Computed values

At the LAK on r²SCAN geometries level, an O atom (bonded to 1 In, 1 Ga and 1 Zn; 3.66 Å from the defect) at an O vacancy (charge +2; the missing O was bonded to 1 In, 1 Ga and 1 Zn; nearest metals Ga at 1.8 Å, Zn at 1.8 Å, In at 2.2 Å, Zn at 2.8 Å and Zn at 3.3 Å) in low-density non-crystalline InGaZnO4 (mass density 5.53 g/cm³) (remark: such values missed their lab check; a learned potential made the glass; the sign means little, as η is near 1) shows a quadrupole coupling C_Q of ¹⁷O of -3.51 MHz.